Calculated properties

Crystal; Symmetry; Method; Transport spin polarisation Pt (negative for minority spin) [%]; ωp,min over all directions [eV]; Largest principal value of the plasma frequency tensor [eV]; ρλ product [10⁻¹⁶ Ω m²]; Best-axis ρλ product [10⁻¹⁶ Ω m²]; Worst-axis ρλ product [10⁻¹⁶ Ω m²]
Fe-Co compound Fe₅Co₄; I4/mmm, no. 139; DFT (r2SCAN); 73; 6.67; 6.75; 9.3; 8.4; 9.9
neodymium iridium silicide NdIr₃Si₂; Imma, no. 74; DFT (r2SCAN); 0.00; 2.53; 4.81; 26.1; 16.0; 39.9
LuMn6Al6; Imm2; DFT (r2SCAN); 0.00; 1.65; 2.13; 33.5; 24.4; 41.5
Hf-Co-Al compound Hf₂CoAl₈; P4/mmm, no. 123; DFT (r2SCAN); 0.00; 2.25; 5.23; 17.0; 12.7; 51.1
Co-Al compound CoAl₄; Cmmm, no. 65; DFT (r2SCAN); 0.00; 3.62; 5.84; 18.5; 13.2; 26.3
Li-La-Al compound Li₂La₃Al₉; Immm, no. 71; DFT (r2SCAN); 0.00; 2.51; 3.27; 27.8; 21.5; 38.3
Ta-Co-Al compound TaCo₂Al₅; I4/mmm, no. 139; DFT (r2SCAN); 0.00; 1.74; 2.00; 57.3; 44.5; 66.9
Mn-Ir compound MnIr₃; P6₃/mmc, no. 194; DFT (r2SCAN); 0.00; 2.74; 3.75; 13.2; 9.0; 17.1
CaTi4Rh5; P4/mmm; DFT (r2SCAN); 0.00; 1.53; 3.52; 16.5; 12.1; 57.5
W-Cu-Al compound W₂CuAl₅; P4/mmm, no. 123; DFT (r2SCAN); 0.00; 1.80; 2.50; 60.2; 39.8; 81.0
ErCoSn; Pnma; DFT (r2SCAN); 0.00; 1.42; 1.60; 43.5; 42.5; 45.4
Cu-Al compound CuAl₅; P4/mmm, no. 123; DFT (r2SCAN); 0.00; 8.82; 10.15; 6.8; 6.4; 7.8